Formula, Space group, Case, Functional, Theoretical band gap [eV]
NiB₄, #166, (0001) in-plane biaxial strain of +2%, HSE06, 0.0